Computed values

formula, case, method, total magnetic moment per atom [μ_B/atom]
Fe2SbPSe6, sheet, PBE, 0.18